Crystal & System & Functional & Remark & Stiffness tensor element c$_{44}$ [GPa] & Stiffness tensor element c$_{55}$ [GPa] & Stiffness tensor element c$_{66}$ [GPa] \\
\hline
polar o-Hf$_{0.25}$Zr$_{0.75}$O$_{2}$ with 6.25% of the cations replaced by Y and 1.56% of the O sites left vacant as compensation & stress-free, one quasi-random Zr23Hf7Y2O63 cell, single domain, axis 1 the long one and 3 along the polarization as counted from fluorite & GGA-PBEsol & not checked against measurements & 78 & 75 & 109 \\